S_Si point defect in layer 1 of Si0.5Ge0.5/a-Ti0.50(Si,Ge)0.50 interface sample 10 (site 1, coordination environment: 2 Ti, 2 Ge, 1 Si) by DFT-r2SCAN => ΔV on dopant incorporation -2.46 Å³, residual energy E_res after removing the dopant -0.0014 eV, magnitude of the irreversible volume change left after dopant removal 0.27 Å³
Se for Si in plane 1 (site 3, with 3 Ti and 3 Si as neighbours) at a contact of amorphous Ti0.50Si0.50 on Si, wide sample 4 by DFT-r2SCAN => ΔV on dopant incorporation 0.607 Å³, residual energy E_res after removing the dopant 0.00067 eV, magnitude of the irreversible volume change left after dopant removal 0.44 Å³